Simulation summary

formula & symmetry & method & remark & result \\
\hline
Sb4STe5 & No. 6 & PET-OMat-S+D3(BJ) (machine-learned potential) & - & G_Hill 18.00 GPa; VRH Young's modulus 46.26 GPa; Hill-averaged Poisson ratio 0.285 \\
Ni5Ti & No. 216 & SevenNet-l3i5 (machine-learned potential) & - & G_Hill 75.18 GPa; VRH Young's modulus 203.2 GPa; elastic modulus C11 307.9 GPa; elastic modulus C12 188.4 GPa; elastic modulus C44 87.70 GPa; maximum phonon frequency at Γ (simulation cell) 406.1 1/cm \\
NiCu3Au5 & No. 42 & SevenNet-0 (machine-learned potential) & - & G_Hill 18.13 GPa; VRH Young's modulus 52.24 GPa; maximum phonon frequency at Γ (simulation cell) 159.3 1/cm; mixing energy relative to Au5Cu4 and Au5Ni4 in the I4/mmm structure 7.738 meV per atom; Hill-averaged Poisson ratio 0.441; longitudinal wave velocity of the polycrystalline aggregate 3.395 km s⁻¹ \\
Al2Cu3Ag2 & No. 12 & MACE-MPA-0 (machine-learned potential) & - & G_Hill 30.24 GPa; VRH Young's modulus 82.95 GPa; Hill-averaged Poisson ratio 0.372; longitudinal wave velocity of the polycrystalline aggregate 4.410 km s⁻¹; isotropic aggregate V_S 1.994 km s⁻¹; Debye temperature from elastic constants 275.4 K \\
Al2AuTi & No. 123 & EAM (force field) & doubtful: it relaxed to a cell whose proportions differ from the given one's by over 8% & G_Hill 19.14 GPa; VRH Young's modulus 52.88 GPa; elastic modulus C11 111.6 GPa; elastic modulus C12 90.76 GPa; elastic modulus C13 64.12 GPa; elastic modulus C33 68.00 GPa \\
Zr2TiNb2N5 & I4mm & SevenNet-0 (machine-learned potential) & - & G_Hill 95.99 GPa; VRH Young's modulus 260.0 GPa; elastic modulus C11 404.5 GPa; elastic modulus C12 262.0 GPa; elastic modulus C13 219.8 GPa; elastic modulus C33 463.5 GPa \\
ZrHf3N & No. 221 & SevenNet-0 (machine-learned potential) & - & G_Hill 44.93 GPa; VRH Young's modulus 125.2 GPa; elastic modulus C11 293.2 GPa; elastic modulus C12 148.2 GPa; elastic modulus C44 32.28 GPa; Hill-averaged Poisson ratio 0.394 \\
Ti2VMoC4 & R3m & MACE-MPA-0 (machine-learned potential) & - & G_Hill 195.5 GPa; VRH Young's modulus 483.1 GPa; elastic modulus C11 567.0 GPa; elastic modulus C12 176.2 GPa; elastic modulus C13 191.8 GPa; elastic modulus C33 486.9 GPa \\
CuAuRb2Te2 & No. 12 & PET-OMAD-S (machine-learned potential) & - & G_Hill 5.88 GPa; VRH Young's modulus 15.46 GPa; Hill-averaged Poisson ratio 0.315; longitudinal wave velocity of the polycrystalline aggregate 2.085 km s⁻¹; isotropic aggregate V_S 1.084 km s⁻¹; Debye temperature from elastic constants 107.5 K \\
Nb4W2Si3Ge & Amm2 & MACE-MPA-0 (machine-learned potential) & - & G_Hill 106.8 GPa; VRH Young's modulus 277.1 GPa; maximum phonon frequency at Γ (simulation cell) 429.9 1/cm; mixing energy relative to Nb2WSi2 and Nb2WGe2 in the P4/mbm structure 4.232 meV per atom; Hill-averaged Poisson ratio 0.297; longitudinal wave velocity of the polycrystalline aggregate 6.181 km s⁻¹ \\
Mg2Pd5Au5 & C2/m & SevenNet-l3i5 (machine-learned potential) & - & G_Hill 36.97 GPa; VRH Young's modulus 101.1 GPa; Hill-averaged Poisson ratio 0.368; longitudinal wave velocity of the polycrystalline aggregate 3.690 km s⁻¹; isotropic aggregate V_S 1.687 km s⁻¹; Debye temperature from elastic constants 221.6 K \\
Sr5BaO6 & No. 12 & rigid-ion Morse (force field) & - & G_Hill 38.72 GPa; VRH Young's modulus 98.45 GPa; Hill-averaged Poisson ratio 0.271; longitudinal wave velocity of the polycrystalline aggregate 4.839 km s⁻¹; isotropic aggregate V_S 2.711 km s⁻¹; Debye temperature from elastic constants 345.1 K \\
GaAl3AsP2Bi & Cm & PET-OMAD-S (machine-learned potential) & - & G_Hill 31.54 GPa; VRH Young's modulus 81.33 GPa; maximum phonon frequency at Γ (simulation cell) 389.8 1/cm; mixing energy relative to GaAl3P3Bi and GaAl3As3Bi in the R3m structure 2.119 meV per atom; Hill-averaged Poisson ratio 0.289; longitudinal wave velocity of the polycrystalline aggregate 4.918 km s⁻¹ \\
In3Pt2Ca3 & No. 189 & PET-OMat-S (machine-learned potential) & - & G_Hill 15.90 GPa; VRH Young's modulus 42.54 GPa; elastic modulus C11 72.34 GPa; elastic modulus C12 42.98 GPa; elastic modulus C13 35.78 GPa; elastic modulus C33 42.61 GPa \\
ZnLiKTe2 & No. 12 & SevenNet-0 (machine-learned potential) & - & G_Hill 7.26 GPa; VRH Young's modulus 19.41 GPa; Hill-averaged Poisson ratio 0.337; longitudinal wave velocity of the polycrystalline aggregate 2.724 km s⁻¹; isotropic aggregate V_S 1.350 km s⁻¹; Debye temperature from elastic constants 144.3 K \\
Zn4HgS2Te3 & No. 160 & PET-MAD-S 1.6 (machine-learned potential) & - & G_Hill 23.35 GPa; VRH Young's modulus 60.97 GPa; elastic modulus C11 83.21 GPa; elastic modulus C12 33.29 GPa; elastic modulus C13 33.36 GPa; elastic modulus C33 106.9 GPa \\
Ir5Cr & No. 65 & MACE-MPA-0 (machine-learned potential) & - & G_Hill 219.5 GPa; VRH Young's modulus 551.9 GPa; Hill-averaged Poisson ratio 0.257; longitudinal wave velocity of the polycrystalline aggregate 5.820 km s⁻¹; isotropic aggregate V_S 3.329 km s⁻¹; Debye temperature from elastic constants 455.2 K \\
SnPd3Ni3Sr2 & No. 1 & PET-OMat-S (machine-learned potential) & - & G_Hill 26.53 GPa; VRH Young's modulus 71.84 GPa; maximum phonon frequency at Γ (simulation cell) 218.1 1/cm; mixing energy relative to Sr2Pd6Sn and Sr2Ni6Sn in the C2/m structure 10.16 meV per atom; Hill-averaged Poisson ratio 0.354; longitudinal wave velocity of the polycrystalline aggregate 3.912 km s⁻¹ \\
Ir4MgCd2Si & Amm2 & MACE-MPA-0 (machine-learned potential) & doubtful: it relaxed to a cell whose proportions differ from the given one's by over 8% & G_Hill 63.72 GPa; VRH Young's modulus 169.7 GPa; maximum phonon frequency at Γ (simulation cell) 358.3 1/cm; Hill-averaged Poisson ratio 0.332; longitudinal wave velocity of the polycrystalline aggregate 4.255 km s⁻¹; isotropic aggregate V_S 2.135 km s⁻¹ \\
RuFe5Ti3Ge3 & No. 44 & PET-OMat-S+D3(BJ) (machine-learned potential) & - & G_Hill 134.1 GPa; VRH Young's modulus 335.2 GPa; maximum phonon frequency at Γ (simulation cell) 330.6 1/cm; Hill-averaged Poisson ratio 0.250; longitudinal wave velocity of the polycrystalline aggregate 6.870 km s⁻¹; isotropic aggregate V_S 3.967 km s⁻¹ \\
NaLiPdZnO4 & P2/m & DFT-PBEsol & - & G_Hill 41.71 GPa; VRH Young's modulus 111.0 GPa; maximum phonon frequency at Γ (simulation cell) 513.0 1/cm; Hill-averaged Poisson ratio 0.330; longitudinal wave velocity of the polycrystalline aggregate 5.543 km s⁻¹; isotropic aggregate V_S 2.792 km s⁻¹ \\
HgAg2SeI2 & No. 36 & PET-OMat-S (machine-learned potential) & - & G_Hill 5.45 GPa; VRH Young's modulus 14.72 GPa; maximum phonon frequency at Γ (simulation cell) 220.8 1/cm; Hill-averaged Poisson ratio 0.351; longitudinal wave velocity of the polycrystalline aggregate 1.992 km s⁻¹; isotropic aggregate V_S 0.953 km s⁻¹ \\
Ni4Co2Zr & No. 139 & EAM (force field) & - & G_Hill 51.04 GPa; VRH Young's modulus 138.7 GPa; elastic modulus C11 224.8 GPa; elastic modulus C12 170.7 GPa; elastic modulus C13 97.43 GPa; elastic modulus C33 294.3 GPa \\
Hf4ZnMgO10 & No. 38 & MACE-MPA-0 (machine-learned potential) & - & G_Hill 57.50 GPa; VRH Young's modulus 150.9 GPa; maximum phonon frequency at Γ (simulation cell) 665.4 1/cm; mixing energy relative to MgHf2O5 and ZnHf2O5 in the Cmcm structure -0.484 meV per atom; Hill-averaged Poisson ratio 0.312; longitudinal wave velocity of the polycrystalline aggregate 5.361 km s⁻¹ \\
Au3RhNi2Ag6 & No. 65 & PET-OMat-S (machine-learned potential) & - & G_Hill 32.56 GPa; VRH Young's modulus 89.35 GPa; maximum phonon frequency at Γ (simulation cell) 199.3 1/cm; mixing energy relative to Ag2NiAu and Ag2RhAu in the P4/mmm structure 1.902 meV per atom; Hill-averaged Poisson ratio 0.372; longitudinal wave velocity of the polycrystalline aggregate 3.594 km s⁻¹ \\
PtCoZr4 & No. 97 & EAM (force field) & - & G_Hill 26.87 GPa; VRH Young's modulus 75.47 GPa; elastic modulus C11 150.0 GPa; elastic modulus C12 135.9 GPa; elastic modulus C13 110.2 GPa; elastic modulus C33 172.3 GPa \\
Hg3MgSTe3 & No. 6 & DFT-PBEsol & - & G_Hill 12.89 GPa; VRH Young's modulus 35.04 GPa; maximum phonon frequency at Γ (simulation cell) 314.3 1/cm; Hill-averaged Poisson ratio 0.359; longitudinal wave velocity of the polycrystalline aggregate 2.935 km s⁻¹; isotropic aggregate V_S 1.375 km s⁻¹ \\
Sc2BiY5O12 & No. 1 & SevenNet-0 (machine-learned potential) & - & G_Hill 53.11 GPa; VRH Young's modulus 141.3 GPa; maximum phonon frequency at Γ (simulation cell) 584.2 1/cm; mixing energy relative to Y3ScO6 and Bi3ScO6 in the R-3 structure 2.213 meV per atom; Hill-averaged Poisson ratio 0.331; longitudinal wave velocity of the polycrystalline aggregate 6.315 km s⁻¹ \\
Zn3Cd2S2Se3 & No. 160 & Stillinger-Weber (force field) & - & G_Hill 34.27 GPa; VRH Young's modulus 87.86 GPa; elastic modulus C11 116.2 GPa; elastic modulus C12 44.68 GPa; elastic modulus C13 40.81 GPa; elastic modulus C33 119.8 GPa \\
Pt2PdNi6 & P42/mnm & EAM (force field) & - & G_Hill 62.50 GPa; VRH Young's modulus 169.6 GPa; elastic modulus C11 304.1 GPa; elastic modulus C12 114.4 GPa; elastic modulus C13 173.4 GPa; elastic modulus C33 249.1 GPa \\
Hf3Ru2Ga & P4/mmm & PET-OMAD-S (machine-learned potential) & - & G_Hill 60.60 GPa; VRH Young's modulus 161.7 GPa; elastic modulus C11 235.2 GPa; elastic modulus C12 144.8 GPa; elastic modulus C13 123.5 GPa; elastic modulus C33 212.0 GPa \\
Ni15Sn4Sb & P4/mmm & PET-OMat-S (machine-learned potential) & - & G_Hill 74.09 GPa; VRH Young's modulus 193.2 GPa; elastic modulus C11 238.3 GPa; elastic modulus C12 126.9 GPa; elastic modulus C13 126.8 GPa; elastic modulus C33 237.7 GPa \\